{"compound": "zirconium(III) nitride", "space_group": "Fm-3m", "system": "uniaxial tension along [111] superimposed on a constant hydrostatic pressure of 4 GPa, other stress components relaxed, stress and strain relative to the hydrostatic state", "method": "r2SCAN", "remark": "past the first instability in r2SCAN", "bond distance r_Zr–N (bond with the largest elongation, ε_tensile = 22.5%) [Å]": 2.407, "bond distance r_Zr–N (bond with the largest elongation, ε_tensile = 25%) [Å]": 2.427, "bond distance r_Zr–N (bond with the largest elongation, ε_tensile = 27.5%) [Å]": 2.448, "bond distance r_Zr–N (bond with the largest elongation, ε_tensile = 30%) [Å]": 2.469, "bond distance r_Zr–N (bond with the largest elongation, ε_tensile = 32.5%) [Å]": 2.491, "bond distance r_Zr–N (bond with the largest elongation, ε_tensile = 35%) [Å]": 2.514}